formula & space group & method & result \\
\hline
hafnium telluride Hf$_{2}$Te & P4/nmm & DFT-r2SCAN & magnetic moment per atom 0.0 μ_B/atom \\
Tl2Ag2SiS4 & Ibam & r²SCAN+rVV10 & magnetic moment per atom 0.0 μ_B/atom \\
GaN: GaN with 1 In, 2 N and 1 Si added, and 2 Ga removed, in charge state +1, structure 060c6f & - & PBEsol & energy change from the start -0.22 eV \\
K2NiF4-type K$_{2}$MgF$_{4}$ & - & DFT-r2SCAN & E$_{form}$ -3.4 eV per atom \\